First-principles data

bare TiN(100) surface, reaction Mo(CO)6 → Mo(CO)5* + CO* at a full inhibitor layer of ethanethiol (bound by EtSH → C2H5S* + ½ H2; 5.0 per nm²), cell footprint 1.78 nm²
functional: r2SCAN+rVV10
reacting Mo···C separation at the transition state: 3.53 Å
reacting C···Ti separation at the transition state: 2.48 Å